DFT results

Neutral antisite cadmium on the zinc sublattice (Cd_Zn) in CdZnS2 (space group P3m1, No. 156) (vs. pure elements, 36 atoms/cell) was studied in SevenNet-l3i5 (machine-learned potential), where its ΔE_f equals 0.2 eV.

Within PBE+D3(BJ), a 2D sheet of BiSb5Se3Te6 (space group Cm, No. 8) (1-layer-thick film) is found to have an electron effective mass of 0.10 m_0.

A neutral selenium monovacancy (V_Se) (next to 3 Ta) in TaWSe4 (space group P-6m2, No. 187) (24 atoms/cell) was studied in PBE+D3(BJ) (remark: doubtful), where its DOS near E_F (about ±0.4 eV) equals 0.347 states/eV per atom.

Ga2Al3As2Sb3(010) surface (space group Cm, No. 8) (6.4 Å thick) was studied in DFT (PBE), where its mean nearest-neighbour distance equals 2.563 Å, its film thickness (nucleus to nucleus) equals 5.021 Å and its shortest interatomic distance d_min equals 2.458 Å.

Within MACE-MPA-0+D3(BJ) (machine-learned potential), MgTa2O6 (space group Amm2, No. 38) is found to have a highest Γ-point phonon frequency of the simulation cell of 912.1 cm-1.

CoNiCd2Sb8 (space group P-1, No. 2) was studied in DFT (PBE), where its enthalpy of formation equals 0.0 eV per atom.

Within SevenNet-0 (machine-learned potential), Zr2CN(100) surface (space group P4/nmm, No. 129) (8.2 Å thick) is found to have an E_surf of 2.6 J/m2.

orthorhombic NiGe(001) surface (8.8 Å thick) was studied in DFT-LDA, where its DOS near E_F (about ±0.2 eV) equals 0.523 states/eV per atom.